Calculations on ordered W0.5Mo0.5O3 (space group P21/m) (-0.75% biaxial strain in the (001) plane) with rev-vdW-DF2 yield an energy relative to the unstrained cell of 1.434 meV/atom and a mean in-plane stress, positive in tension of -2.346 GPa. Calculations on RuCo3NiSi10 (space group Imm2) with SevenNet-l3i5 (machine-learned potential) (remark: doubtful: it relaxed to a cell whose proportions differ from the given one's by over 8%) yield a lowest optical phonon at the zone centre (negative if imaginary) of 74.87 cm⁻¹.